Simulation summary

In on Si's site with added H near the interface of pseudomorphic Si0.75Ge0.25 on Si(001), 3.4 angstroms inside the silicon from interface 1 by DFT-HSE06 (remark: one site in one model; the passivant doesn't stay bonded at the defect) => net spin moment (charge state -1) 1 μB, largest Hirshfeld spin of one atom, on H (charge state -1) 0.17 μB
N on O's site near the interface of amorphous HfO2 on amorphous InGa3Zn2O8, 0.1 Å into the amorphous InGa3Zn2O8 from interface 1, at a site bonded to 2 Hf + 1 In by DFT-HSE06 (remark: one site in one model) => net spin moment (charge state +4) 1 μB, length of the N atom's shortest bond, to O (charge state +4) 1.293 Å, intrinsic atomic orbital (IAO) charge of the N atom (charge state +4) 0.09 e, largest Hirshfeld spin of one atom, on N (charge state +4) 0.46 μB
one C atom on free-standing graphene with a divacancy rebuilt as three pentagons and three heptagons, position: landing site by HSE06-D3(BJ) on r2SCAN+rVV10 geometries (remark: bonds of the sheet break open; the spin state depends on the k-mesh) => net spin moment 1 μB
lone tantalum (Ta) atom on free-standing pristine monolayer 1H-MoS2, lattice stretched 6% in both in-plane directions, where the atom settles on the sheet by r2SCAN+rVV10 => net spin moment 1 μB
an In vacancy near the interface of Al2O3 on As-terminated In0.5Ga0.5As(001), 8.4 Å into the In0.5Ga0.5As from interface 2, the lower As-terminated (001) face of In0.5Ga0.5As against Al2O3, at a site bonded to 4 As by DFT-HSE06 (remark: one site in one model; the defect moves or rebonds away from this site) => net spin moment (charge state +3) 0.00 μB, shortest distance across the vacancy, As-As (charge state +3) 2.47 Å
missing oxygen atom near the interface of o-Hf0.5Zr0.5O2(100) on a-Al2O3, site 2.1 Å inside orthorhombic Hf0.5Zr0.5O2, counted from interface 2, coordinated to 1 Hf and 2 Zr by DFT-HSE06 (remark: one site in one model) => net spin moment (charge state +1) 1 μB, shortest distance across the vacancy, Zr-Zr (charge state +1) 3.58 Å, largest Hirshfeld spin of one atom, on Zr (charge state +1) 0.43 μB
single Br atom on free-standing 1L h-BN with a four-atom vacancy of one N plus its three first neighbours, at its most stable site by rev-vdW-DF2 on r2SCAN+rVV10 geometries (remark: bonds of the sheet break open) => net spin moment 1 μB, size of the largest atomic moment that opposes the main one (in its PAW sphere) 0.28 μB, size of the largest atomic moment (in its PAW sphere) 0.53 μB
interstitial O near the interface of amorphous HfO2 on amorphous Al2O3, 5.1 Å into the amorphous Al2O3 from interface 2, bonded to 2 O at charge +2, bonded to 3 Al at charge -2 by DFT-HSE06 (remark: one site in one model; its depth differs with its charge) => net spin moment (charge state +2) 0.00 μB, length of the O atom's shortest bond, to O (charge state +2) 1.402 Å, intrinsic atomic orbital (IAO) charge of the O atom (charge state +2) 0.02 e
V_O–H pair near the HfO2/GaN(0001) heterointerface, 0.8 Å into amorphous HfO2 from interface 1 (Ga face, (0001), of GaN) by DFT-HSE06 (remark: one site in one model) => net spin moment (charge state 0) 1 μB, length of the H atom's shortest bond, to Ga (charge state 0) 1.837 Å, intrinsic atomic orbital (IAO) charge of the H atom (charge state 0) -0.23 e, largest Hirshfeld spin of one atom, on Hf (charge state 0) 0.30 μB
a Ga dangling bond (backed by three N) with Ge in place of the Ga near the interface of Si3N4 on the polar faces of Al0.25Ga0.75N, 0.6 Å into the Al0.25Ga0.75N from interface 1, the metal face, (0001), of Al0.25Ga0.75N against Si3N4 by DFT-HSE06 (remark: one site in one model) => net spin moment (charge state +1) 1 μB, length of the Ge atom's shortest bond, to N (charge state +1) 1.892 Å, intrinsic atomic orbital (IAO) charge of the Ge atom (charge state +1) 0.95 e, largest Hirshfeld spin of one atom, on Ge (charge state +1) 0.50 μB
As vacancy near the pseudomorphic In0.5Ga0.5P/GaAs(001) interface, 4.9-Å depth into GaAs relative to interface 1, bonded to 4 Ga atoms by DFT-HSE06 (remark: one site in one model) => net spin moment (charge state +2) 1 μB, shortest distance across the vacancy, Ga-Ga (charge state +2) 4.28 Å, largest Hirshfeld spin of one atom, on Ga (charge state +2) 0.29 μB
O vacancy with 2 neighboring O replaced by 2 N, near the a-ZrO2/a-Al2O3 interface, in the amorphous Al2O3, 0.1 Å away from interface 1 by DFT-HSE06 (remark: one site in one model; involves a charge at which two N have bonded as N2 or its anion) => net spin moment (charge state +5) 1 μB, largest Hirshfeld spin of one atom, on N (charge state +5) 0.35 μB